DFT results

one-shot HSE06 on r²SCAN+rVV10 orbitals and geometries predicts that a free-standing (001)-oriented anatase TiO2 film (I41/amd, 6 cation layers thick) (2×2 slab, coverage of 8 H2O per 57 Å² on each face) (remark: the same calculation in r2SCAN+rVV10 missed its lab check) has a surface energy (mean of both faces, relative to the crystal and free H2O at 0 K) of -0.6 J/m² and an energy change from the bare film (per H2O taken up, negative if favorable) of -0.733 eV.
ωB97M-V//ωB97X-D3(BJ) gives the gas-phase dissociative ionization e⁻ + SiMe2(NMe2) → SiMe(NMe2) + CH3⁺ + 2 e⁻ (remark: not checked against measurements) a thermochemical threshold energy at 0 K of 11.68 eV.
DFT-HSE06 predicts that amorphous ternary In-Zn-O oxide, In:Zn = 2:1 by atom count (remark: a learned potential made the glass) has a share of the lowest empty state on In of 37 %, a share of the lowest empty state on Zn of 13 % and a share of the lowest empty state on O of 50 %.
DFT-r2SCAN predicts that Si_i in cobalt disilicide (space group No. 225) (lowest-energy non-dumbbell interstitial found, in an open site) has a relaxation volume (96-site supercell) of 7.1 Å³ and a Bader charge of the interstitial Si atom of 0.46 e.
DFT (LDA) gives wurtzite-type ZnO with beryllium substituted on 50% of the cation sites (stress-free, one Zn24Be24O48 SQS, homogeneous ferroelectric reversal along the path through the layered-hexagonal nonpolar reference) (remark: the same calculation in r2SCAN+rVV10 missed its lab check; real films switch at far lower fields) an intrinsic coercive field from the path's steepest slope (forward) of 34.5 MV/cm and an intrinsic coercive field from the path's steepest slope (backward) of 34.4 MV/cm.
r²SCAN+rVV10 predicts that pseudomorphic Re on V(100) (3 monolayers) (remark: the slab's magnetism may be an artefact) has a work function of 4.65 eV, a shortest distance from the first layer to substrate V of 2.54 Å, a Bader charge per atom of the first layer of -0.72 e, a magnitude of the top layer's Hirshfeld spin moment per atom of 0.00 μB and a top layer's d-band centre relative to the Fermi level of -0.83 eV.
PBEsol on rescaled r²SCAN geometries predicts that a free-standing 0.8 nm diameter [100] nanowire of TaAs (space group I41md) (10 atoms per repeat, as Ta5As5) (remark: not checked against measurements) has an excess energy over the bulk crystal (0 K) of 0.943 eV/atom and an excess energy per nominal surface area (0 K) of 1.76 J/m².
ωB97M-V//ωB97X-D3(BJ) predicts that the gas-phase dissociative ionization e⁻ + MoH(CO) → MoH⁺ + CO + 2 e⁻ (remark: not checked against measurements) has a thermochemical threshold energy at 0 K of 8.33 eV.